At the SCAN level, substitutional I on the Se site (site 1 of 3) in a sheet of arsenic(III) selenide (As$_{2}$Se$_{3}$) (doped with 16.7% iodine) shows a theoretical HOMO-LUMO energy gap ΔE$_{HL}$ of 0.121 eV. According to LAK, CsSbO3 in Pm-3m has a theoretical HOMO-LUMO energy gap ΔE$_{HL}$ of 0.000 eV. At the DFT (PBEsol) level, a neutral Se interstitial in CuInSe2 in P-4m2 (32-atom cell) shows a theoretical HOMO-LUMO energy gap ΔE$_{HL}$ of 0.029 eV. According to DFT (PBEsol), a neutral In-on-Ga antisite defect in As2 Ga2 In1 Sb1 in No. 8 (-1% biaxial epitaxial strain on (001) (ordered-phase indexing), 30-atom simulation cell) has a theoretical HOMO-LUMO energy gap ΔE$_{HL}$ of 0.000 eV. At the DFT (PBE) level, substitutional Ba on the Rb site in ordered K$_{0.5}$Rb$_{0.5}$Au in No. 225 (doped with 25% barium) shows a theoretical HOMO-LUMO energy gap ΔE$_{HL}$ of 0.000 eV. According to PBE0@PBE, C substituting for N in willemite-II Si3N4 in I-43d (1 in 16) has a theoretical HOMO-LUMO energy gap ΔE$_{HL}$ of 2.977 eV, a net magnetic moment of the simulation cell (spin only) of 1 μ_B and a largest local magnetic moment (spin contribution) of 0.222 μ_B. At the DFT (PBEsol) level, Bi substituting for S in Li4SSe in R-3m (1 in 4) shows a theoretical HOMO-LUMO energy gap ΔE$_{HL}$ of 0.000 eV. At the HSE06@PBE level, a neutral In vacancy in Al2 Ga1 In1 N4 in No. 111 (32-atom simulation cell) shows a theoretical HOMO-LUMO energy gap ΔE$_{HL}$ of 1.012 eV, a net magnetic moment of the simulation cell (spin only) of 3 μ_B and a largest local magnetic moment (spin contribution) of 0.231 μ_B. According to DFT (PBEsol), substitutional P on the S site in a sheet of indium(II) sulfide (InS) (doped with 25% phosphorus) has a theoretical HOMO-LUMO energy gap ΔE$_{HL}$ of 0.000 eV. According to PBE+D3, substitutional Sn on the As site in As1 Ga3 Sb2 in No. 119 (1-in-5 replacement) has a theoretical HOMO-LUMO energy gap ΔE$_{HL}$ of 0.000 eV. At the DFT (r2SCAN) level, substitutional La on the Ba site in Ba1 Ga1 Ge1 H1 in No. 8 (doped with 25% lanthanum and biaxially strained by +4.5% in the (11-20) plane) shows a theoretical HOMO-LUMO energy gap ΔE$_{HL}$ of 0.000 eV. According to PBE+D3(BJ), substitutional As on the S site (site 2 of 4) in ordered Hf$_{0.5}$Zr$_{0.5}$S$_{2}$ in No. 164 (1-in-24 replacement) has a theoretical HOMO-LUMO energy gap ΔE$_{HL}$ of 0.000 eV.